Computed values

r²SCAN+rVV10 gives ReNbO4Cl4 in C2 a calculated Eg^dir of 1.53 eV.

r2SCAN meta-GGA predicts that Hf2EuSrO6 in Cmmm (remark: the magnetic order is undecided) has a magnetic moment of 0.00 μ_B/atom.

DFT (PBEsol) gives PtLa2Si2 in C2/m a density of 7.73 g/cm^3 and a Fermi-level density of states of 0.57 per eV per atom.

r²SCAN+U gives CrMn2F6 in P42/mnm a ΔEf of -2.83 eV/atom.

r2SCAN meta-GGA predicts that Ru2LuSi2 in I4/mmm has a modulus of rigidity of 84 GPa and a tensile modulus of 217 GPa.

r²SCAN+rVV10 gives TiTlTe2 in R3m a calculated electronic band gap of 0.00 eV.

HSE06 hybrid DFT predicts that AuPO4 in C2/c has a ΔEf of -1.35 eV/atom.

r²SCAN+rVV10 predicts that VO3H in P212121 has a magnetic moment of 0.00 μ_B/atom.